Computed values

PBE predicts that AlAs₂Ga₂P (P3m1) (uniaxial strain ∥ [0001]: -2.4%) has an energy relative to the unstrained cell of 5.406 meV/atom and a uniaxial stress, positive in tension of -3.183 GPa.
LDA predicts that ordered ZnSe₀.₇₅Te₀.₂₅ (Cm) (uniaxial strain ∥ [010]: +1%) has an energy relative to the unstrained cell of 0.582 meV/atom and a uniaxial stress, positive in tension of 0.805 GPa.
PBE gives a sheet of Mo2SSe3 (+3.2% uniaxial strain along a shortest lattice vector) an energy relative to the unstrained cell of 9.612 meV/atom and a uniaxial stress, positive in tension of 3.003 N/m.
SevenNet-l3i5 (machine-learned potential) gives CSiTi₂ (R-3m) ((0001) biaxial strain, ε = +0.8%) an energy relative to the unstrained cell of 1.389 meV/atom and a mean in-plane stress, positive in tension of 2.105 GPa.
PET-OMAD-S (machine-learned potential) predicts that Ba2ZrTiO6 (P4/mmm) (-3% uniaxial strain along [110], other dimensions held) has an energy relative to the unstrained cell of 12.77 meV/atom and a uniaxial stress, positive in tension of -10.62 GPa.
MACE-MPA-0 (machine-learned potential) predicts that NiSi₄Ti₃ (Pm) ((100) biaxial strain, ε = -4.5%) has an energy relative to the unstrained cell of 35.58 meV/atom and a mean in-plane stress, positive in tension of -8.789 GPa.
MACE-MPA-0 (machine-learned potential) predicts that Ti4In2CO (P-3m1) (-1% biaxial strain in the (0001) plane) has an energy relative to the unstrained cell of 2.232 meV/atom and a mean in-plane stress, positive in tension of -2.364 GPa.
PET-OMAD-S (machine-learned potential) gives As₄B₂Ga₃Sb (R3m) ((0001) biaxial strain, ε = +1%) an energy relative to the unstrained cell of 1.641 meV/atom and a mean in-plane stress, positive in tension of 1.339 GPa.
MACE-MPA-0 (machine-learned potential) gives BFe (Pnma) (uniaxial strain ∥ [010]: +1.2%) an energy relative to the unstrained cell of 0.904 meV/atom and a uniaxial stress, positive in tension of 3.088 GPa.
PET-MAD-S 1.6 (machine-learned potential) predicts that TaNbO5 (Pm) (+1% biaxial strain in the (001) plane) has an energy relative to the unstrained cell of 3.555 meV/atom and a mean in-plane stress, positive in tension of 4.136 GPa.
PBE predicts that Hf2Ge (I4/mcm) (-2% biaxial strain in the (001) plane) (remark: doubtful) has an energy relative to the unstrained cell of 15.22 meV/atom.
PBEsol predicts that As₆BGa₅ (P3m1) ((10-10) biaxial strain, ε = +3%) (remark: doubtful) has an energy relative to the unstrained cell of 17.48 meV/atom.
PET-OMat-S (machine-learned potential) predicts that hexagonal Si₂W ((0001) biaxial strain, ε = -2.4%) has an energy relative to the unstrained cell of 19.14 meV/atom and a mean in-plane stress, positive in tension of -10.05 GPa.
PBEsol predicts that PdAu7 (Cmmm) (-1% uniaxial strain along [100]) (remark: doubtful) has an energy relative to the unstrained cell of 0.431 meV/atom.
PBEsol predicts that Al₃AsSb₂ (P3m1) ((11-20) plane strained biaxially by +3%, remaining dimensions unchanged) (remark: doubtful: it includes the strain energy of another functional's geometry) has an energy relative to the unstrained cell of 38.20 meV/atom.
PBEsol gives PbSeSnTe (R3m) ((0001) biaxial strain, ε = -2.4%) an energy relative to the unstrained cell of 7.902 meV/atom and a mean in-plane stress, positive in tension of -1.796 GPa.